MoNiPdPt(110) surface (P4mm, no. 99), 5.7 Å thick film; DFT-r2SCAN; electronic density of states near the Fermi level (within about 0.2 eV) 0.913 states/eV per atom